formula & space group & system & theory & remark & result \\
\hline
U$_{2}$Ru$_{2}$Sn & P4/mbm, #127 & - & DFT (r2SCAN) & - & formation energy -0.4 eV/atom \\
CoAs$_{2}$O$_{6}$ & P-31m, #162 & - & hybrid DFT (HSE06) & - & calculated band gap 4.0 eV \\
Sb16Se21S3 & P-1 & interstitial Li & r2SCAN+rVV10, against HSE06's band edges & - & defect's donor level, below the conduction-band bottom 0.13 eV; defect's acceptor level, above the valence-band top 1.34 eV; defect's deepest level, from the nearer band edge 0.13 eV \\
Zn$_{2}$GeS$_{4}$(001) slab & I-42m, #121 & - & DFT (r2SCAN) & on (001), next to S and Zn & barrier to splitting gaseous H2 in r2SCAN 0.761 eV; transition-state energy for splitting H2 in r2SCAN 0.76 eV; energy of H2's fragments side by side in r2SCAN 0.50 eV \\
Ag2Te2Se & R-3m & (10-1) surface & r2SCAN+rVV10 & - & work function 5.0 eV \\
stannite Cu2HgSiTe4 & I-42m & - & r2SCAN+rVV10 & - & elongation of the equilibrium shape 1; flatness of the equilibrium shape 1.15; share of the equilibrium shape on its main form of face 36 %; mean surface energy of the equilibrium shape 0.499 J/m²; formation energy of a 5 nm particle -0.019 eV per atom; sphericity of the equilibrium shape 0.95 \\
Hf$_{5}$ZnSb$_{3}$(11-22) slab & P6$_{3}$/mcm, #193 & - & DFT (r2SCAN) & - & surface energy 1.4 J/m2 \\
Zr6NiAl2 & P-62m & - & DFT (r2SCAN) & - & magnetic moment 0.0 μB/atom \\